Simulation summary

Compound  Case  Theory  Remark  Change in formation energy at a hydrostatic volume change of -1.5% (charge +1, Fermi level at the valence band top) [meV]  Change in formation energy at a hydrostatic volume change of +1.5% (charge +1, Fermi level at the valence band top) [meV]  Change in formation energy at -2% biaxial strain in the (001) plane (charge +1, Fermi level at the valence band top) [meV]  Change in formation energy at +2% biaxial strain in the (001) plane (charge +1, Fermi level at the valence band top) [meV]  Change in formation energy at -1% strain under uniaxial stress along [100] in the most favourable orientation (charge +1, Fermi level at the valence band top) [meV]  Change in formation energy at +1% strain under uniaxial stress along [100] in the most favourable orientation (charge +1, Fermi level at the valence band top) [meV]
hexagonal GaN  cadmium replacing gallium neighboring manganese replacing gallium, most favourable atomic arrangement for each defect charge  HSE06  not checked against measurements  123  -122  284  -187  86  -19